When 1L-WSTe/1L-MoSi2N4 is calculated with r²SCAN+rVV10 with HSE06 band edges (remark: this method failed a lab check: barrier for holes), the hole barrier from the lower sheet into the upper is -1.41 eV.
We ran r²SCAN+rVV10 with HSE06 band edges on 1L-CdBr2/1L-WSi2N4 (remark: this method failed a lab check: barrier for holes) and found that its hole barrier from the lower sheet into the upper is 2.25 eV.